MgTi2O5 in Pmmn by BLYP -> relative energy vs. the Cmcm polymorph 120.7 meV atom⁻¹